Si(110), with one H on each top Si atom, then modified (H replaced by F: 2.4 per nm²), recoil ejection of SiF from the surface, kick along the outward normal to the group SiF as a whole, which has 3 Si-Si bonds to the surface and whose Si lies 1.31 Å below the highest atom, 1.25 nm² cell at 0 K, one trajectory after a recoil of 10.07 eV by r2SCAN molecular dynamics -> Δz of SiF at 8.34 fs 0.53 Å, Δz of SiF at 17.09 fs 1.03 Å, Δz of SiF at 27.59 fs 1.56 Å, Δz of SiF at 39.59 fs 2.05 Å, Δz of SiF at 53.09 fs 2.51 Å, Δz of SiF at 71.09 fs 3.02 Å